DFT results

Compound & Case & Method & Remark & Result \\
\hline
gas-phase reaction S(NEtMe)2 → S(NEtMe) + NEtMe & - & ωB97M(2)//PBE0-D3(BJ) & not checked against measurements & bond dissociation enthalpy (BDE) at 298 K 206.0 kJ mol⁻¹ \\
the gas-phase reaction TaH4 → TaH3 + H & - & ωB97M-V//PBE0-D3(BJ) & not checked against measurements; spin-orbit coupling is treated only roughly & bond dissociation enthalpy (BDE) at 298 K 306.2 kJ mol⁻¹; ΔG$_r$ at 298 K and 1 bar 272 kJ mol⁻¹; ΔG$_r$ at 500 K and 1 bar 249 kJ mol⁻¹; ΔG$_r$ at 700 K and 1 bar 225 kJ mol⁻¹ \\
gas-phase reaction SnCl3(OSiMe3) → SnCl3 + OSiMe3 & - & ωB97M-V//PBE0-D3(BJ) & not checked against measurements & bond dissociation enthalpy (BDE) at 298 K 377.7 kJ mol⁻¹; ΔG$_r$ at 298 K and 1 bar 323 kJ mol⁻¹; ΔG$_r$ at 500 K and 1 bar 283 kJ mol⁻¹; ΔG$_r$ at 700 K and 1 bar 244 kJ mol⁻¹ \\
gas-phase reaction Rh(CO)3(NO) → Rh(CO)3 + NO & - & PBE0-D3(BJ) & not checked against measurements & bond dissociation enthalpy (BDE) at 298 K 142.2 kJ mol⁻¹; ΔS of reaction at T = 298 K and p = 1 bar 173 J/(mol K) \\
gas-phase reaction Zr(nPr)Cl3 → ZrCl3 + nPr & - & ωB97M-V//PBE0-D3(BJ) & not checked against measurements & bond dissociation enthalpy (BDE) at 298 K 278.7 kJ mol⁻¹; ΔG$_r$ at 298 K and 1 bar 225 kJ mol⁻¹; ΔG$_r$ at 500 K and 1 bar 188 kJ mol⁻¹; ΔG$_r$ at 700 K and 1 bar 151 kJ mol⁻¹ \\
the gas-phase reaction AlMe2(hmds) → AlMe2 + hmds & hmds: bis(trimethylsilyl)amido & r²SCAN-D4//PBE0-D3(BJ) & not checked against measurements & bond dissociation enthalpy (BDE) at 298 K 444.6 kJ mol⁻¹ \\
gas-phase reaction InCl2(dmp) → InCl2 + dmp & dmp: 3-dimethylaminopropyl & PBE0-D3(BJ) & not checked against measurements & bond dissociation enthalpy (BDE) at 298 K 329.9 kJ mol⁻¹; ΔS of reaction at T = 298 K and p = 1 bar 215 J/(mol K) \\
gas-phase reaction Cu(acac)(NMe3) → Cu(acac) + NMe3 & acac: acetylacetonato & PBE0-D3(BJ) & this method missed its lab check & bond dissociation enthalpy (BDE) at 298 K 119.2 kJ mol⁻¹; ΔS of reaction at T = 298 K and p = 1 bar 159 J/(mol K) \\
gas-phase reaction Y(iBu)Cl2 → YCl2 + iBu & - & ωB97M-V//PBE0-D3(BJ) & not checked against measurements & bond dissociation enthalpy (BDE) at 298 K 288.9 kJ mol⁻¹; ΔG$_r$ at 298 K and 1 bar 235 kJ mol⁻¹; ΔG$_r$ at 500 K and 1 bar 195 kJ mol⁻¹; ΔG$_r$ at 700 K and 1 bar 156 kJ mol⁻¹ \\
gas-phase reaction Cr(CO)5(PMe3) → Cr(CO)4(PMe3) + CO & - & ωB97M-V//PBE0-D3(BJ) & this method missed its lab check & bond dissociation enthalpy (BDE) at 298 K 168.5 kJ mol⁻¹; ΔG$_r$ at 298 K and 1 bar 122 kJ mol⁻¹; ΔG$_r$ at 500 K and 1 bar 91 kJ mol⁻¹; ΔG$_r$ at 700 K and 1 bar 59 kJ mol⁻¹ \\
gas-phase reaction SiCl3(NCO) → SiCl3 + NCO & - & PBE0-D3(BJ) & not checked against measurements & bond dissociation enthalpy (BDE) at 298 K 479.7 kJ mol⁻¹; ΔS of reaction at T = 298 K and p = 1 bar 159 J/(mol K) \\
gas-phase reaction B(NMe2)2(OH) → B(NMe2)2 + OH & - & PBE0-D3(BJ) & not checked against measurements & bond dissociation enthalpy (BDE) at 298 K 568.5 kJ mol⁻¹; ΔS of reaction at T = 298 K and p = 1 bar 163 J/(mol K) \\
the gas-phase reaction Y(tfac)3 → Y(tfac)2 + tfac & tfac: trifluoroacetylacetonato & ωB97M(2)//PBE0-D3(BJ) & not checked against measurements; the functionals disagree widely & bond dissociation enthalpy (BDE) at 298 K 518.1 kJ mol⁻¹ \\
gas-phase reaction CrO → Cr + O & - & ωB97M(2)//PBE0-D3(BJ) & not checked against measurements & bond dissociation enthalpy (BDE) at 298 K 467.9 kJ mol⁻¹ \\
gas-phase reaction MgMeCl → MgCl + Me & - & PBE0-D3(BJ) & not checked against measurements & bond dissociation enthalpy (BDE) at 298 K 254.8 kJ mol⁻¹; ΔS of reaction at T = 298 K and p = 1 bar 140 J/(mol K) \\
gas-phase reaction MoEt6 → MoEt5 + Et & - & PBE0-D3(BJ) & - & bond dissociation enthalpy (BDE) at 298 K 65.1 kJ mol⁻¹; ΔS of reaction at T = 298 K and p = 1 bar 222 J/(mol K) \\
the gas-phase reaction Zr(NH2)3(NMe2) → Zr(NH2)3 + NMe2 & - & r²SCAN-D4//PBE0-D3(BJ) & not checked against measurements & bond dissociation enthalpy (BDE) at 298 K 336.6 kJ mol⁻¹ \\
gas-phase reaction Sn(CH2SiMe3)Cl3 → SnCl3 + CH2SiMe3 & - & ωB97M(2)//PBE0-D3(BJ) & - & bond dissociation enthalpy (BDE) at 298 K 303.6 kJ mol⁻¹ \\
gas-phase reaction Mo(CF3)F5 → MoF5 + CF3 & - & PBE0-D3(BJ) & - & bond dissociation enthalpy (BDE) at 298 K 78.4 kJ mol⁻¹; ΔS of reaction at T = 298 K and p = 1 bar 201 J/(mol K) \\
gas-phase reaction Co(MeCp)(CO)2 → Co(CO)2 + MeCp & - & PBE0-D3(BJ) & not checked against measurements & bond dissociation enthalpy (BDE) at 298 K 322.6 kJ mol⁻¹; ΔS of reaction at T = 298 K and p = 1 bar 194 J/(mol K) \\
gas-phase reaction BiCl2(NMe2) → BiCl2 + NMe2 & - & ωB97M-V//PBE0-D3(BJ) & not checked against measurements & bond dissociation enthalpy (BDE) at 298 K 181.6 kJ mol⁻¹; ΔG$_r$ at 298 K and 1 bar 128 kJ mol⁻¹; ΔG$_r$ at 500 K and 1 bar 91 kJ mol⁻¹; ΔG$_r$ at 700 K and 1 bar 55 kJ mol⁻¹ \\
the gas-phase reaction InH2(tBu) → InH2 + tBu & - & ωB97M(2)//PBE0-D3(BJ) & not checked against measurements & bond dissociation enthalpy (BDE) at 298 K 224.3 kJ mol⁻¹ \\
gas-phase reaction Si(OH) → Si + OH & - & PBE0-D3(BJ) & not checked against measurements & bond dissociation enthalpy (BDE) at 298 K 483.2 kJ mol⁻¹; ΔS of reaction at T = 298 K and p = 1 bar 113 J/(mol K) \\
gas-phase reaction NiMe2(cod) → NiMe2 + cod & cod: 1,5-cyclooctadiene & ωB97M-V//PBE0-D3(BJ) & not checked against measurements; unsure, as CCSD(T) disagrees; a ground state's spin is unsure & bond dissociation enthalpy (BDE) at 298 K 140.9 kJ mol⁻¹; ΔG$_r$ at 298 K and 1 bar 74 kJ mol⁻¹; ΔG$_r$ at 500 K and 1 bar 30 kJ mol⁻¹; ΔG$_r$ at 700 K and 1 bar -12 kJ mol⁻¹ \\